Computed values

Within dielectric-dependent range-separated hybrid r2SCAN, isolated zinc adatom on an unsupported 2H-WS2 monolayer is found to have a most stable charge with Fermi level in mid gap of 0.00 e, a highest stable charge of 1 e and a lowest stable charge of 0.00 e.